First-principles data

HISS gives near-interfacial V_O in model 2 of an amorphous HfO₂/SiO₂ bilayer, both layers amorphous (0.3 Å into the amorphous HfO2 from interface 1, total charge 0, reaction: the O vacancy + H2 → 2 H on its cations) (remark: one path at one site in one model; the H2 is bound to the site; may include a change elsewhere in the stack; not checked against measurements) an ETS − E(site⁰) − E(H₂, gas) of 0.98 eV and an energy of the reaction-path end point relative to the neutral site and H₂ at infinite separation of -0.58 eV.
harmonic transition-state theory on r2SCAN+rVV10//rev-vdW-DF2 predicts that the reaction SiH(CH3)3* → Si(CH3)3* + H* on Ru(0001) precovered with 3.1 Me-amd per nm² (1.59 nm² cell, Me-amd: N,N'-dimethylacetamidinate) (remark: the same calculation in rev-vdW-DF2 missed its lab check on clean surfaces' barriers; the barrier may be too high, as the path starts above the reactants' lowest state; may be too fast, as any rise to the separated fragments isn't counted) has a log10(k1/s⁻¹), forward step, T = 200 °C of 0.2, a log10(k1/s⁻¹), forward step, T = 300 °C of 1.9, a log10(k1/s⁻¹), forward step, T = 400 °C of 3.0 and a log10 of the reactive uptake coefficient at 300 °C, excluding site blocking by the layer of -10.6.
r2SCAN predicts that an O vacancy near the SiO₂/Si₀.₇₅Ge₀.₂₅(110) interface, with Si₀.₇₅Ge₀.₂₅ strained to Si (0.1 Å into the Si0.75Ge0.25 from interface 1, total charge +1, reaction: Si-H-Si → Si-Si + H on a nearby anion) (remark: one path at one site in one model; the products have a lower arrangement; only H's modes are counted; not checked against measurements) has a change in forward barrier height due to zero-point energy, for hydrogen of -0.073 eV, a ZPE correction to the forward barrier (D) of -0.052 eV, a ΔE_ZPE,rev (H) of -0.176 eV, a ZPE correction to the reverse activation energy (D) of -0.125 eV, a ZPE correction to the reaction energy (H) of 0.104 eV and a zero-point energy contribution to ΔE of reaction, with deuterium of 0.073 eV.
r2SCAN on r2SCAN+rVV10 geometries gives a surface Ir atom (bonded to 9 Ir, and to I of the adsorbate; 1.2 Å below the adsorbate-free surface's top heavy atom; one of 5 alike) beside reacted TiI4 (split into I3Ti (on Ir and O) and I (on Ir)) on p(2×2)-O/Ir(111) (0.25 ML, fcc hollow) (surface coverage 0.98 nm⁻²) (remark: other products may be lower) an Ir Bader charge (ground state) of -0.05 e, an atoms-in-molecules (AIM) charge on Ir with the core vacancy present and its charge counted of -0.21 e and an initial-state ΔBE(Ir 4f7/2) range across like atoms (max − min) of 0.24 eV.